## Cs4PtO4 (space group C2/m)
PBEsol results
formation energy: -1.14 eV/atom